Simulation summary

formula, space group, functional, remark, formation energy referenced to the P4/mmm phases of TaRu₃Si₂ and TaIr₃Si₂ [meV atom⁻¹]
Ir2 Ru1 Si2 Ta1, I4mm, DFT-LDA, doubtful: it includes the strain energy of another functional's geometry, -86.67